First-principles data

compound & symmetry & system & method & calculated energy band gap [eV] \\
\hline
Sr2Mn3As2O2 & I4/mmm & (100) surface, 7.8 Å film & HSE06 & 0.00 \\
(110)-oriented Sc2VC2 surface & C2/c & 9.1 Å thin film & WC & 0.00 \\
(110)-oriented ordered YSc0.5In0.5N2 surface & Pmm2 & 8.4 Å thin film & r2SCAN+D3(BJ) & 0.47 \\
Zr2Pt2S3Se5 & Pm & - & MS0 & 0.33 \\
(100)-oriented ordered InP0.5As0.5 surface & Pmn21 & 6.3 Å thin film & LDA & 0.53 \\
Mg3Zn2In & P4/mmm & - & MS-B86bl & 0.00 \\
Y4BiS3 & Cmmm & - & OFR2 & 0.00 \\
InSb3Te6 & Pm & - & HSE06 & 0.20 \\